Simulation summary

Al3Sc in #221, Cr in solid solution, chemical-potential range limited by precipitation of the pure elements or by vacancies forming spontaneously, without other compounds as competing phases by optB86b-vdW on r2SCAN geometries (remark: the same calculation in r2SCAN missed its lab check) => equilibrium Ea for Al-vacancy-assisted diffusion from the ground-state site, Al-rich 3.48 eV, activation energy for Al-vacancy-mediated diffusion at equilibrium under Sc-rich conditions, referenced to the most stable site 2.09 eV
TiAl3 in I4/mmm, dissolved Ta, rich limits set by the pure elements or spontaneous vacancies, ignoring other compounds by optB86b-vdW on r2SCAN geometries (remark: the same calculation in r2SCAN missed its lab check; this route is in doubt) => activation energy for Al-vacancy-mediated diffusion at equilibrium under Ti-rich conditions, referenced to the most stable site 2.84 eV, equilibrium Ea for Al-vacancy-assisted diffusion from the ground-state site, Al-rich 5.44 eV
CuAl2 in #140, Mo in solid solution, chemical-potential range limited by precipitation of the pure elements or by vacancies forming spontaneously, without other compounds as competing phases by PBEsol on r2SCAN geometries (remark: the same calculation in r2SCAN missed its lab check) => activation energy for Al-vacancy-mediated diffusion at equilibrium under Cu-rich conditions, referenced to the most stable site 2.08 eV, equilibrium Ea for Al-vacancy-assisted diffusion from the ground-state site, Al-rich 2.47 eV
NiAl in #221, Rh in solid solution, chemical-potential range limited by precipitation of the pure elements or by vacancies forming spontaneously, without other compounds as competing phases by r²SCAN (remark: this method missed its lab check; this route is in doubt) => activation energy for Al-vacancy-mediated diffusion at equilibrium under Ni-rich conditions, referenced to the most stable site 3.64 eV, equilibrium Ea for Al-vacancy-assisted diffusion from the ground-state site, Al-rich 6.81 eV